{"compound": "Sb₂SeTe₂", "space_group": "R3m", "system": "2D form, N = 3 layers", "method": "r2SCAN+D4", "remark": "doubtful", "electron affinity [eV]": 5.16}
{"compound": "WHf₃Se₈", "space_group": "Pmm2", "method": "SCAN", "remark": "doubtful: it includes the strain energy of another functional's geometry", "heat of formation [eV per atom]": -1.01}
{"compound": "SnSi₅C₆", "space_group": "C2", "system": "neutral Si on the C site (SiC) (site 3 of 3), periodic cell with 36 atoms", "method": "r2SCAN+rVV10", "calculated maximum gap around the Fermi energy [eV]": 1.130, "calculated energy gap between occupied and unoccupied states [eV]": 1.130}
{"compound": "GaAlAsSb", "space_group": "Cm", "method": "PET-OMat-S (machine-learned potential)", "K_0 [GPa]": 54}
{"compound": "Sc₂ZnO₄ spinel", "method": "DFT (PBEsol)", "heat of formation [eV per atom]": -3.00}
{"compound": "YTeF", "space_group": "R-3m", "system": "neutral F vacancy, 24-atom cell, from the pure elements", "method": "DFT (PBE)", "remark": "doubtful: it includes the strain energy of another functional's geometry", "defect formation energy [eV]": 4.55}
{"compound": "Li₂Mg₃As₂S", "space_group": "P4/mmm", "system": "neutral Mg-site vacancy (VMg) (6-fold site), periodic cell with 32 atoms", "method": "RPBE", "density of states within about 0.4 eV of the Fermi energy [states/eV per atom]": 0.317}
{"compound": "rutile RuO₂", "system": "neutral C in an interstitial position (Cᵢ), O-rich limit, 24-atom supercell", "method": "SevenNet-l3i5 (machine-learned potential)", "defect formation energy [eV]": 2.21}
{"compound": "NbBr₄", "space_group": "C2/m", "system": "Te substituting for Br (TeBr) (site 3 of 3), 12.5% Te-doped", "method": "rev-vdW-DF2", "remark": "doubtful: the moment doesn't fit the electron count, so bands are partly filled on this k-mesh", "net spin magnetization integrated over the cell [μB]": 0.711, "largest local spin magnetic moment μ_spin [μB]": 0.226}
{"compound": "2H-WSe₂", "system": "neutral W-site vacancy (VW), (0001)-oriented, in-plane biaxial strain of +2.4%, supercell size 24 atoms", "method": "PBE+D3(BJ)", "avg. 1NN radial relaxation around the defect (+ outward, − inward) [Å]": -0.015, "maximum host-atom displacement Δr_max [Å]": 0.048}
{"compound": "InTe", "space_group": "Fm-3m", "method": "DFT (PBEsol)", "density of states within about 0.4 eV of the Fermi energy [states/eV per atom]": 0.397}
{"compound": "ordered Cd₀.₅Zn₀.₅Se(010) slab", "space_group": "Pmc2₁", "system": "slab thickness = 7.2 Å", "method": "DFT (LDA)", "surface energy per unit area [J m⁻²]": 0.42}
{"compound": "Sr₂TiMoO₆", "space_group": "I4/m", "system": "Fe substituting for Ti (FeTi), 1 in every 4 substituted", "method": "DFT (PBEsol)", "remark": "doubtful", "net spin magnetization integrated over the cell [μB]": 1.653}
{"compound": "AuCuSn₈(100) slab", "space_group": "C222", "system": "slab thickness = 12.9 Å", "method": "DFT (PBEsol)", "calculated electronic band gap [eV]": 0.00}
{"compound": "CoPtNi₂Si₄(100) slab", "space_group": "P2₁/m", "system": "slab thickness = 7.7 Å", "method": "optB86b-vdW", "remark": "doubtful: it includes the strain energy of another functional's geometry", "surface energy per unit area [J m⁻²]": 1.90}
{"compound": "SnSeS(110) slab", "space_group": "Imma", "system": "slab thickness = 8.1 Å", "method": "DFT (LDA)", "electron affinity [eV]": 5.48}